Within ωB97M-V//r2SCAN+rVV10, BuSH adsorbed on amorphous SiO2 with 4.1 F per nm² (coverage 0.69 per nm², intact) (remark: not checked against measurements; one small patch, and a learned potential made the glass; the surface is metastable, as it has a lower form) is found to have an E_slab+ads − E_slab − E_ads,free of -0.72 eV. Within RPBE-D3//r2SCAN+rVV10, WF6 adsorbed on Si0.5Ge0.5(100)-(2×1), with one Cl on each dimer atom (coverage 0.82 per nm², intact) (remark: not checked against measurements; one random arrangement of the alloy) is found to have an E_slab+ads − E_slab − E_ads,free of -0.17 eV. N2 adsorbed on bare Si(100), with buckled dimers (p(2×2)) (coverage 0.85 per nm², intact) was studied in ωB97M-V//r2SCAN+rVV10 (remark: the same calculation in r2SCAN+rVV10 missed its lab check), where its E_slab+ads − E_slab − E_ads,free equals -0.07 eV. C2H6 on Ru(0001) was studied in optB88-vdW//rev-vdW-DF2 (remark: the same calculation in rev-vdW-DF2 missed its lab check), where its chemisorption or physisorption energy (negative if bound) equals -0.32 eV and its formation energy relative to CH4(g) and H2(g) equals 0.40 eV. Within rev-vdW-DF2, adsorbed SiCl4 on Si-terminated Mo5Si3(110) (remark: this method missed its lab check) is found to have a chemisorption or physisorption energy (negative if bound) of -0.40 eV and a formation energy relative to HCl(g), SiH4(g) and H2(g) of -3.55 eV. Within rev-vdW-DF2//r2SCAN+rVV10, atomic Br adsorbed on amorphous Al2O3 with 7.2 OH per nm² (coverage 0.90 per nm²) (remark: not checked against measurements; one small patch, and a learned potential made the glass; the surface is metastable, as it has a lower form) is found to have an E_slab+ads − E_slab − E_ads,free of -1.06 eV and an adsorption energy relative to ½ Br2 of 0.18 eV. CO adsorbed on Si-terminated C54 TiSi2(111) with 13.2 × 10¹⁴ atoms/cm² of predeposited Si (slab area 1.36 × 10⁻¹⁴ cm² per cell) was studied in r2SCAN+rVV10//rev-vdW-DF2 (remark: the same calculation in rev-vdW-DF2 missed its lab check on clean surfaces; the surface itself rearranges; the search may have missed a lower arrangement of the layer), where its chemisorption or physisorption energy (negative if bound) equals -0.87 eV and its weakening of adsorption relative to the clean surface (positive if weaker) equals 0.50 eV. Within ωB97M-V//r2SCAN+rVV10, Ga(NMe2)3 adsorbed on hydroxylated β-Ga2O3(010), with 5.8 terminal OH and 5.8 bridging OH per nm² (molecular adsorbate, areal density 0.73 nm⁻²) (remark: not checked against measurements; counts from the monomer, though the vapour can be largely dimers; at best metastable, as a reacted form is lower in r2SCAN+rVV10) is found to have an E_slab+ads − E_slab − E_ads,free of -1.88 eV. Within HSE06-D3//r2SCAN+rVV10, SiMe3(NMe2) adsorbed on fluorinated bixbyite Y2O3(111), with 3.1 bridging F per nm² (molecular adsorbate, areal density 0.52 nm⁻²) (remark: not checked against measurements) is found to have an E_slab+ads − E_slab − E_ads,free of -1.40 eV. atomic fluorine adsorbed on molybdenum (321) was studied in rev-vdW-DF2 (remark: this method missed its lab check), where its chemisorption or physisorption energy (negative if bound) equals -5.81 eV and its formation energy relative to HF(g) and H2(g) equals -1.92 eV. SiHMe3 adsorbed on bare TiN(111), ending in Ti (molecular adsorbate, areal density 1.08 nm⁻²) was studied in vdW-DF2 (remark: the same calculation in r2SCAN+rVV10 missed its lab check; at best metastable, as a reacted form is lower in r2SCAN+rVV10), where its E_slab+ads − E_slab − E_ads,free equals -0.54 eV. SiPh(OMe)3 adsorbed on bare Cu2O(111) (coverage 0.81 per nm², intact) was studied in HSE06-D3//r2SCAN+rVV10 (remark: not checked against measurements; the surface is metastable, as it has a lower form), where its E_slab+ads − E_slab − E_ads,free equals -2.81 eV. Within RPBE//rev-vdW-DF2, Al(CH3CH(CH2)CH3)3 adspecies on the (110) surface of Al/Co-terminated CoAl (remark: the same calculation in rev-vdW-DF2 missed its lab check; some starts fell apart, so it may be short-lived) is found to have a chemisorption or physisorption energy (negative if bound) of 0.48 eV and a ΔEf (vs. Al(s), CH4(g), H2(g)) of 10.13 eV. Within r2SCAN+rVV10, TiCl4 adsorbed on GaN(10-10), with one OH on each top Ga and one H on each top N (coverage 1.01 per nm², intact) (remark: not checked against measurements) is found to have an E_slab+ads − E_slab − E_ads,free of -1.80 eV. Within RPBE//rev-vdW-DF2, CH3Cl adsorbed on an aluminum-terminated γ-TiAl(110) slab (remark: the same calculation in rev-vdW-DF2 missed its lab check) is found to have a chemisorption or physisorption energy (negative if bound) of 0.03 eV and a formation energy relative to CH4(g), HCl(g) and H2(g) of 0.97 eV. Within HSE06-D3//r2SCAN+rVV10, WCl5 on a free-standing MoS2 monolayer (molecular adsorbate, areal density 0.72 nm⁻²) (remark: not checked against measurements) is found to have an E_slab+ads − E_slab − E_ads,free of -0.80 eV. Within HSE06-D3//r2SCAN+rVV10, atomic N adsorbed on hydroxylated wurtzite ZnO(10-10), with 3.0 terminal OH, 3.0 bridging OH and 3.0 H2O per nm² (at an adsorbate coverage of 0.75 per square nanometre) (remark: not checked against measurements; at best metastable, as a reacted form is lower in r2SCAN+rVV10; a bond of the surface opens) is found to have an E_slab+ads − E_slab − E_ads,free of -0.97 eV and an adsorption energy relative to ½ N2 of 3.94 eV. Mo(CO)6 adsorbed on diamond(100)-(2×1), with one H on each dimer atom (coverage 0.99 per nm², intact) was studied in ωB97M-V//r2SCAN+rVV10 (remark: not checked against measurements), where its E_slab+ads − E_slab − E_ads,free equals -0.44 eV. Within ωB97M-V//r2SCAN+rVV10, aniline adsorbed on bare bixbyite In2O3(111) (molecular adsorbate, areal density 0.56 nm⁻²) is found to have an E_slab+ads − E_slab − E_ads,free of -1.83 eV. Within optB88-vdW//rev-vdW-DF2, adsorbed SiH2I2 on Si-terminated NiSi2(111) (remark: the same calculation in rev-vdW-DF2 missed its lab check) is found to have a chemisorption or physisorption energy (negative if bound) of -0.65 eV and a formation energy relative to HI(g), SiH4(g) and H2(g) of -2.01 eV. Within r2SCAN+rVV10, EtSH adsorbed on bare Ir(111) (coverage 0.98 per nm², intact) (remark: this method missed its lab check) is found to have an E_slab+ads − E_slab − E_ads,free of -1.70 eV. Within ωB97M-V//r2SCAN+rVV10, Mo(CO)6 adsorbed on bare monoclinic WO3(001) (coverage 0.92 per nm², intact) (remark: not checked against measurements) is found to have an E_slab+ads − E_slab − E_ads,free of -0.89 eV. Within optB88-vdW//rev-vdW-DF2, adsorbed Al(C2H5)3 on NiAl(110) (mixed Al/Ni termination, Cl precoverage 6.4 nm⁻²) (slab area 0.94 × 10⁻¹⁴ cm² per cell) (remark: the same calculation in rev-vdW-DF2 missed its lab check on clean surfaces; the layer rearranges into a higher form than its reference, and a lower one may exist; it may split as it lands; the search may have missed a lower arrangement of the layer) is found to have a chemisorption or physisorption energy (negative if bound) of -0.97 eV. CH3F adsorbed on fluorinated monoclinic HfO2(-111), with 18.3 F per nm² (coverage 0.76 per nm², intact) was studied in rev-vdW-DF2//r2SCAN+rVV10 (remark: not checked against measurements; the surface is metastable, as it has a lower form; a bond of the surface opens), where its E_slab+ads − E_slab − E_ads,free equals -0.53 eV.